Calculated properties

r2SCAN+rVV10//rev-vdW-DF2 predicts that the reaction Pt(acac)2(g) + 23 O3(g) → Pt(s) + 10 CO2(g) + 23 O2(g) + 7 H2O(g) (acac: acetylacetonate) (remark: this method missed its lab check, putting depositions too far uphill) has a ΔE_el for the reaction of -89.14 eV, a ΔG at 200 °C with each gas at 1 bar of -99.89 eV, a ΔG at 300 °C with each gas at 1 bar of -102.19 eV and a ΔG at 400 °C with each gas at 1 bar of -104.43 eV.